{"formula": "C16H12N8Te2", "sg": "P-1", "xc": "HSE06+D3", "calculated lowest direct bandgap [eV]": 2.784}